compound	space group	system	method	calculated smallest direct gap [eV]
ordered In0.5Al0.5Sb	R3m	+0.75% biaxial strain in the (0001) plane	hybrid DFT (HSE06)	1.019